Computed values

[r2SCAN meta-GGA] tetragonal NbMo5Ir2 in P-4m2, Fe_Mo (site 1 of 2), sublattice concentration 1/20: lattice parameter a = 4.984 Å, unit cell dimension c = 4.998 Å, avg. dopant–NN distance (14 neighbors) = 2.875 Å, atomic volume change ΔΩ/Ω_0 = -0.523 %
[HISS] tetragonal MgHfZrPd(110) surface in P4mm, 9.2 Å thick: WF = 3.88 eV
[r2SCAN meta-GGA] tetragonal MnPtPd2 in P4/mmm, neutral Pt_Mn, 32-atom simulation cell: density of states N(E) averaged over approximately E_F ± 0.4 eV = 0.790 states/eV per atom, spin polarization P close to the Fermi level = -6.94 %, net spin magnetisation per cell = 34.77 μ_B, largest local spin magnetic moment μ_spin = 4.106 μ_B
[DFT (PBEsol)] monoclinic Mn2Fe2PtNi11 in P2/m: density of states N(E) averaged over approximately E_F ± 0.4 eV = 0.885 states/eV per atom, spin polarization P close to the Fermi level = -15.88 %, largest local spin magnetic moment μ_spin = 3.248 μ_B